Simulation summary

compound & symmetry & method & remark & bulk modulus K [GPa] \\
\hline
Sr3Ag9Zn2 & Immm & PBEsol & - & 63 \\
Sr$_{2}$HgP$_{2}$ & Cmc2$_{1}$ & PBEsol & - & 49 \\
GaAlB$_{2}$N$_{4}$ & P3m1 & MACE-MPA-0 (machine-learned potential) & - & 246 \\
NiCu$_{4}$Al$_{2}$ & R3m & EAM (force field) & - & 79 \\
HfZr$_{2}$Ru$_{9}$C$_{3}$ & P-3m1 & SevenNet-l3i5 (machine-learned potential) & - & 257 \\
Mg2AuSn & P4/mmm & PET-OMat-S (machine-learned potential) & - & 53 \\
NaAgGaAlO4 & I-4 & PBEsol & - & 101 \\
A15 Ta$_{3}$Pt & - & PBEsol & - & 244 \\
WS2O & P6/mmm & PET-MAD-S 1.6 (machine-learned potential) & - & 107 \\
Nb$_{2}$PtAl$_{3}$ & R-3m & PBEsol & - & 180 \\
La2AsTe & R-3m & PBEsol & - & 66 \\
BaVNiP$_{2}$ & I-4m2 & r2SCAN & - & 78 \\
Hf6Zn7 & R-3m & PBEsol & - & 121 \\
B7N4P3 & Imm2 & SevenNet-l3i5+D3(BJ) (machine-learned potential) & doubtful: it relaxed to a cell whose proportions differ from the given one's by over 8% & 255 \\
AlTa$_{2}$W$_{5}$ & Pm & r2SCAN & - & 259 \\
HfTe$_{5}$ (hafnium pentatelluride) & Cm & rVV10 & - & 23 \\